DFT results

Calculations on decomposition of surface-bound CH into carbon and H adatoms on Ru(10-15) with rev-vdW-DF2 (remark: not checked against measurements) yield a ΔE_rxn (species adsorbed separately) of -0.01 eV.

With RPBE//rev-vdW-DF2, we obtain for the conversion of C6H6* and O* to OH* and cyclic CCHCHCHCHCH* on molybdenum (321) (remark: not checked against measurements) a ΔE_rxn (species adsorbed separately) of 0.65 eV.

Calculations on the reaction O-H* + Ru(tmm)(CO)3 → O-Ru(CO)3(tmm·H)* (Ru(tmm)(CO)3 = tricarbonyl(trimethylenemethane)ruthenium) at a full inhibitor layer of CF3COOH (bound by CF3COOH + OH* → C2O2F3* + H2O; 3.4 per nm²) on amorphous SiO2 with 4.1 OH per nm² (1.45 nm² cell) with optB88-vdW//r²SCAN+rVV10 (remark: not checked against measurements; one patch of a glass that a learned potential made; the slab has a lower form) yield a ΔE, separated reactants → adsorbed products of 0.72 eV.

Calculations on the dissociation step *CCHCHCCHC → *CCHCHC + *CHC on N/Rh(111) with 4.0 N atoms per nm² already on the surface (surface cell area 1.01 nm²) with RPBE//rev-vdW-DF2 (remark: not checked against measurements; the layer rearranges into a higher form than its reference, and a lower one may exist) yield a ΔE_rxn (species adsorbed separately) of 0.26 eV.